Simulation summary

MS-PBEl gives a neutral As antisite on the In site (site 3 of 3) in In₃Ga₃As₂Sb₄ (space group P3m1) (36-atom cell, chemical potentials of the pure elements) (remark: doubtful: it includes the strain energy of another functional's geometry) a formation energy E_f of 1.52 eV.
PET-OMAD-S+D3(BJ) (machine-learned potential) gives ordered Al₀.₅Ga₁.₅Te₅ (space group P1) a V/N of 28.2 Å^3/atom.